We ran r²SCAN on an O atom (bonded to 4 Zn; 2.68 Å from the defect) at an O vacancy (charge 0; the missing O was bonded to 2 In and 1 Zn; nearest metals In at 2.1 Å, In at 2.2 Å, Zn at 2.5 Å, Zn at 2.8 Å and Zn at 3.6 Å) in low-density a-InGaZnO4 model with ρ = 4.75 g·cm⁻³ (remark: not checked against measurements; a learned potential made the glass; with the core hole its sign may differ) and found that its initial-state oxygen 1s core-electron binding energy minus its mean value in the film without defects is 0.46 eV and its O 1s binding energy shift without final-state effects, relative to the same atom in the absence of the defect is 0.56 eV.